Simulation summary

Sc₂InS (R3m, rhombohedral) | DFT-HSE06 | N(E) within ~0.2 eV of E_F 0.386 states/eV per atom | average Fermi velocity 4.949 10⁵ m/s